Formula; System; Functional; Remark; Result
Al₂O₃(0001) (α phase, bare surface); etch step CH3Cl(g) → CH3 (on 1 O) + Cl (on 1 Al), with the surface's O-Al and O-Al formed (CH3Cl breaking its C-Cl bond), surface unit cell of 1.37 nm²; rev-vdW-DF2//r2SCAN+rVV10; not checked against measurements; "barrier height measured from the adsorbed state 1.08 eV; transition state energy with respect to the separated reactants 0.24 eV; activation energy of the reverse reaction 1.91 eV"
hydrolytic Si–N scission mediated by aqueous H₃PO₄ in a SiF₃-NHSiF₃ cluster representing silicon nitride; 3 extra explicit H2O, [etchant] = 1 M, associative pathway; ωB97M-V/SMD//B3LYP-D4; this method missed its lab check; "electronic energy change from the separated reactants to the fourth transition state (transfer of hydrogen) -94.7 kJ mol⁻¹; electronic energy of INT4 (adduct) relative to the separated reactants -95.4 kJ mol⁻¹; electronic energy of the fifth transition state relative to the separated reactants (Si-O breaks and H transfer) -44.1 kJ/mol; electronic energy of INT5 (adduct) relative to the isolated reactants -64.6 kJ mol⁻¹; ΔE(TS6) relative to separated reactants, Si-N bond cleavage -60.4 kJ mol⁻¹; relative electronic energy of the product complex (separated reactants set to zero) -82.3 kJ mol⁻¹"